According to DD-PBE0 on HSE06 geometries, Ga on Sn's site next to Zn on Sn's site in rutile SnO2 in P42/mnm (charge -2, spin 1/2, about Cs symmetry, nucleus: Sn with 6 O at 1.99 to 2.14 Å, 2.14 Å from the atom with the most spin) (remark: the isotropic part lacks core polarization) has a ¹¹⁹Sn isotropic hyperfine parameter of 166 MHz and an anisotropic part (A∥ − a)/2 of the ¹¹⁹Sn hyperfine interaction of 7.86 MHz.